[DFT-r2SCAN] Ba2ZnSn3 (Fmmm, #69), 119Sn Mössbauer spectrum: mean IS (vs. CaSnO3 or SnO2) = 1.96 mm/s
[DFT-r2SCAN] Ti3MoPd (Cmcm, #63): V/N = 16 Å³/atom